Calculated properties

* Pd solute at the Cu(111)∥BLG coincidence-lattice interface, 0.66 nm² per solute atom, 12:13 coincidence of surface unit cells, 16.1° in-plane rotation, strain in graphene of -1.5% and -1.5%: r2SCAN+rVV10 (remark: the same calculation in r2SCAN missed its lab check; an idealized interface, with no sites tried inside the graphene) Rice-Wang strengthening energy per solute atom (negative if embrittling) with the solute on the graphene fracture surface 3.53 eV, change in the ideal work of adhesion per unit area, solute on the graphene fracture surface 0.86 J/m^2
* PtAl2 (platinum dialuminide) (space group Fm-3m, No. 225), vacancy-mediated Ag diffusion, on the Al sublattice, in a pair with one Al vacancy: RPBE on r2SCAN geometries (remark: not checked against measurements; activation energies built on it missed their lab check) migration barrier in all three dimensions 0.89 eV, maximum saddle-point energy of the dopant-moving jumps, with the lowest dopant–vacancy pair as zero 0.48 eV
* Si-doped GaAlAs2 (P-4m2, 6.25% of Ga sites substituted, 6.8×10²⁰ cm⁻³), ordered alloy, periodically repeated neutral dopants, lattice constants fixed at the undoped r2SCAN values, no SOC: LAK on r2SCAN geometries (remark: not checked against measurements) doping-induced valence band edge shift (aligned at the host cores) -0.053 eV, valence-band-edge spectral weight after doping 99 %, percentage contribution of silicon to the valence band maximum (VBM) 0.4 %, host-core-aligned shift of the conduction band minimum (CBM) with doping -0.120 eV, spectral weight retained by the conduction band edge 94 %, percentage contribution of silicon to the conduction band minimum (CBM) 5.5 %
* clean Pd(111) single-crystal surface, ordered monolayer of the thiol C6H6S (R-SH → RS* + ½ H2, R = phenyl), molecular coverage 3.81 nm⁻², 2 per periodic cell: BEEF-vdW on rev-vdW-DF2 geometries (remark: not checked against measurements; r2SCAN+rVV10's magnetism here may be an artefact) SAM formation energy per molecule vs the unfunctionalized surface and gas-phase precursor (negative if exothermic) -1.17 eV, work function of the unfunctionalized surface 5.46 eV
* (001) germanium with a nitrided GeO2 dielectric, O atom (bonded to 1 P at 1.60 Å and 1 Ge at 1.75 Å with an angle of 141°; bonded to the added P; 3.5 Å into the amorphous GeO2 from the interface) at a Ge dangling bond (backed by three O) with P in place of the Ge (charge 0; 5.1 Å into the amorphous GeO2 from the interface) in a stack: HSE06 ΔSCF (remark: atoms' shifts narrowly missed their lab check; one small model of the interface) O 1s chemical shift relative to the same atom in the absence of the defect 0.40 eV
* θ-aluminum oxide, pair made of a vacant O site and a vacant O site (Va(O)–Va(O)), charge -1, spin 1/2, on the O site with 3 Al at a mean 1.83 Å and the O site with 3 Al at a mean 1.79 Å, about C1 symmetry, nucleus: Al with 6 O at 1.84 to 2.04 Å, 5.28 Å from the atom with the most spin: HSE06 hybrid DFT (remark: the isotropic part lacks core polarization) smallest-magnitude principal value of the ²⁷Al hyperfine tensor 42.4 MHz, principal ²⁷Al hyperfine coupling of second-largest magnitude 43.1 MHz, largest-magnitude principal value of the ²⁷Al hyperfine tensor 44.4 MHz
* monoclinic zirconium dioxide, Ta at the Zr position (Ta(Zr)), charge 0, spin 1/2, about C1 symmetry, nucleus: O with 1 Ta at 2.15 Å and 3 Zr at 2.18 to 2.29 Å, 2.15 Å from the atom with the most spin: r2SCAN on HSE06 geometries (remark: in a test radical the isotropic part was over 25% off the all-electron value) Fermi contact hyperfine coupling a_iso of ¹⁷O -1.99 MHz, anisotropic ¹⁷O hyperfine coupling constant b (A∥ = a + 2b) -3.85 MHz
* 2H-aluminum nitride, pair made of O at the N position and Zr at the Al position (O(N)–Zr(Al)), charge +1, spin 1/2, about Cs symmetry, nucleus: N with 4 Al at 1.90 to 2.00 Å and 1 Zr at 2.69 Å, 2.69 Å from the atom with the most spin: r2SCAN on HSE06 geometries CQ(¹⁴N) 0.76 MHz, atomic spin population (Voronoi partitioning) 0.027 electrons